1. amorphous-phase InGaZnO<sub>4</sub>, O atom (bonded to 3 In and 1 Zn; 3.48 Å from the defect) at an O vacancy holding one H (charge -1; as H on metal; the missing O was bonded to 3 In and 1 Ga; nearest metals In at 1.6 Å, In at 1.8 Å, In at 2.2 Å, Zn at 3.5 Å and Ga at 3.6 Å): r²SCAN (remark: such values missed their lab check; a learned potential made the glass; metals trap two of the electrons, and in HSE06 such forms are almost never as stable as charge +1) quadrupole coupling C_Q of ¹⁷O 1.89 MHz, field-gradient asymmetry η 0.77